Calculated properties

InGaZnO4 in a low-density amorphous state at 4.75 g/cm³, In atom (neighbours O at 2.10, 2.12, 2.15, 2.16, 2.23 and 2.56 Å; nearest metal Ga at 3.09 Å; 2.56 Å from the defect) at interstitial H (charge +1; as a hydroxyl; nearest metals Zn at 2.5 Å, In at 2.6 Å, Zn at 2.6 Å, In at 2.8 Å and In at 3.0 Å) | DFT (r2SCAN) (remark: such values missed their lab check, which had only other elements; a learned potential made the glass) | ¹¹⁵In NMR quadrupolar coupling parameter C_Q -188 MHz | quadrupolar asymmetry parameter η_Q 0.37